First-principles data

CaIn2SnO6 in R3, no. 146, +0.75% biaxial strain in the (10-10) plane | r²SCAN (remark: without LO-TO splitting) | highest-frequency Γ mode without LO–TO splitting 611 1/cm
ordered WSe1.5Te0.5 in P3m1, no. 156, +1.5% biaxial strain in the (0001) plane | r2SCAN+rVV10 (remark: without LO-TO splitting) | highest-frequency Γ mode without LO–TO splitting 298 1/cm
RuPt2Al4 in R-3m, no. 166, +2% uniaxial strain along [0001] | r²SCAN (remark: without LO-TO splitting) | highest-frequency Γ mode without LO–TO splitting 345 1/cm
Nb2HfC3 in Immm, no. 71 | HSE06 (remark: without LO-TO splitting) | highest-frequency Γ mode without LO–TO splitting 659 1/cm
WNbZrSnS8 in P-1, no. 2 | PBEsol (remark: without LO-TO splitting) | highest-frequency Γ mode without LO–TO splitting 353 1/cm
Hf2Mn3Fe in R-3m, +2% uniaxial strain along [0001], other dimensions held | r²SCAN (remark: doubtful; without LO-TO splitting) | highest-frequency Γ mode without LO–TO splitting 317 1/cm
RbVSe2 in I-4m2 | SevenNet-0 (machine-learned potential) (remark: without LO-TO splitting) | highest-frequency Γ mode without LO–TO splitting 215 1/cm
ScAl2N3 in Immm, no. 71 | PBEsol (remark: without LO-TO splitting) | highest-frequency Γ mode without LO–TO splitting 667 1/cm
SrPbHf2O6 in Imm2, no. 44, -2% uniaxial strain along [001] | r²SCAN (remark: without LO-TO splitting) | highest-frequency Γ mode without LO–TO splitting 821 1/cm
BaReF6 in R-3, no. 148 | HSE06 (remark: without LO-TO splitting) | highest-frequency Γ mode without LO–TO splitting 649 1/cm
Li2YO6I in R-3, no. 148, at 8 GPa | PBEsol (remark: without LO-TO splitting) | highest-frequency Γ mode without LO–TO splitting 778 1/cm
ZnGa2S2Te2 in C2, no. 5 | LDA (remark: without LO-TO splitting) | highest-frequency Γ mode without LO–TO splitting 330 1/cm
TaRh2Al in P4/mmm, no. 123 | PBEsol (remark: without LO-TO splitting) | highest-frequency Γ mode without LO–TO splitting 339 1/cm
IrSF in P3m1, no. 156, at 4 GPa | vdW-DF-C09 (remark: without LO-TO splitting) | highest-frequency Γ mode without LO–TO splitting 476 1/cm
K2MnCl4Br2 in I4/mmm | PET-OMat-S (machine-learned potential) (remark: without LO-TO splitting) | highest-frequency Γ mode without LO–TO splitting 332 1/cm
MgZr3N in Pmmm, no. 47, -3.6% biaxial strain in the (100) plane | r²SCAN (remark: without LO-TO splitting) | highest-frequency Γ mode without LO–TO splitting 662 1/cm